When ordered AgTe₀.₅Se₁.₅ (space group Immm, #71) is calculated with r²SCAN, the electric field gradient (EFG) Vzz at silver nuclei is 0.66 ×10²¹ V/m², the EFG asymmetry (Ag) is 0.61, the electric field gradient (EFG) Vzz at tellurium nuclei is -23.4 ×10²¹ V/m² and the EFG asymmetry (Te) is 0.00.